Zr6Zn4InSn (I4/mmm) / optB86b-vdW (remark: doubtful: it includes the strain energy of another functional's geometry) / mixing energy relative to Zr3Zn2In and Zr3Zn2Sn in the P4/mmm structure -8.781 meV/atom